Simulation summary

cubic AsB (F-43m), interstitial bromine (Br_i) diffusion, path: the lowest for long-range travel, charge -1 by PBEsol (remark: a rival form or path lies close; not checked against measurements) → pressure derivative of the migration barrier, dE_m/dP 0.0 Å^3, minimum ∂Em/∂ε_biax over orientations, (001) plane, tensile strain positive -54 meV/%, maximum ∂Em/∂ε_biax over orientations, (001) plane, tensile strain positive 109 meV/%, min. dE_m/dε over orientations (uniaxial stress ∥ [110], tensile ε > 0) -47 meV/%, largest (most positive) strain coefficient of the migration energy among orientations, under uniaxial tension along [110] 154 meV/%
cubic CaF2, substitutional sodium impurity at the calcium site (NaCa), total spin moment of 1 μB in the 0 charge state and 0 μB in the -1 charge state by DD-r²SCAN → (0/-) thermodynamic transition level above the valence band edge 3.23 eV, (0/-) thermodynamic transition level below the conduction band edge 9.53 eV